Computed values

[PET-OMat-S (machine-learned potential)] tetragonal Y-Ru-In compound Y3Ru2In (#123) (remark: without LO-TO splitting): highest Γ-point phonon frequency = 203 cm⁻¹
[PET-OMat-S (machine-learned potential)] C15 TaCr2, +2.25% isotropic strain within the (111) plane (remark: without LO-TO splitting): highest Γ-point phonon frequency = 386 cm⁻¹
[WC] Cr4N (Cmmm): volume = 10.3 Å^3/atom
[DFT-r2SCAN] monoclinic InGaSSe2 (#9): frequency of the lowest Γ-point optical mode (negative values denote imaginary frequencies) = 41.76 cm⁻¹, mean electronic dielectric constant ε∞ = 5.005, directionally averaged long-wavelength refractive index = 2.237